Computed values

## Ca8AgN4 (I4/m, tetragonal)
DFT (r2SCAN) results
plasma energy: 1.72 eV
vF,rms: 3.25 ×10⁵ m/s
λ × ρ0: 56.1 ×10⁻¹⁶ Ω m²
lowest plasma frequency ωp: 0.69 eV
ωp,max: 2.81 eV
resistivity × MFP along the best axis: 20.9 ×10⁻¹⁶ Ω m²

## CrNi5As (P4/mmm, tetragonal)
DFT (r2SCAN) results
plasma energy: 3.07 eV
vF,rms: 2.05 ×10⁵ m/s
λ × ρ0: 13.9 ×10⁻¹⁶ Ω m²
lowest plasma frequency ωp: 3.00 eV
ωp,max: 3.22 eV
resistivity × MFP along the best axis: 13.7 ×10⁻¹⁶ Ω m²